Simulation summary

[OFR2] orthorhombic Ti3Ge2Si4 (C222): density of states N(E) averaged over approximately EF ± 0.2 eV = 0.422 states/eV per atom